Calculated properties

Calculations on monoclinic HgPdPtTe<sub>3</sub> (C2/m, no. 12) with DFT-PBEsol yield a density of 10.19 g/cm³, a mean distance to the nearest neighbour of 2.670 Å, a lattice constant a of 13.68 Å, a lattice constant b of 7.915 Å, a lattice constant c of 5.327 Å and a β of the conventional cell of 90.32 °.

With DFT-PBE, we obtain for cubic AlGa<sub>3</sub>Sb<sub>4</sub> (P-43m, no. 215) a density of 4.995 g/cm³, a mean distance to the nearest neighbour of 2.692 Å, a lattice constant a of 6.218 Å, a mean distance from Ga to its 4 nearest neighbours of 2.692 Å and a mean distance from Al to its 4 nearest neighbours of 2.694 Å.

With DFT-r2SCAN, we obtain for monoclinic Ag<sub>4</sub>In<sub>5</sub>Sn<sub>3</sub> (Cm, no. 8) a density of 8.263 g/cm³, a mean distance to the nearest neighbour of 2.933 Å, a lattice constant a of 9.871 Å, a lattice constant b of 5.705 Å, a lattice constant c of 9.719 Å and a β of the conventional cell of 90.08 °.

Calculations on monoclinic GeSbScSeTe<sub>3</sub> (Pm, no. 6) with rev-vdW-DF2 yield a density of 5.843 g/cm³, a mean distance to the nearest neighbour of 2.829 Å, a lattice constant a of 7.128 Å, a lattice constant b of 4.118 Å, a lattice constant c of 13.78 Å and a β of the conventional cell of 99.88 °.